Simulation summary

Within HSE06 on r2SCAN+rVV10 geometries, a free-standing (101) film of 8 cation layers cut from polar orthorhombic (Pca21) ZrO2 (polar axis c, with 1 × (O replaced by NH) on each face per 37 Å² cell) (remark: not checked against measurements; the bare film is only metastable; it may have no barrier to the lower form; sensitive to the arrangement of H; only metastable) is found to have an ionization energy shift with respect to the bare film (referenced to the bulk band edge, average of both faces) of -0.63 eV.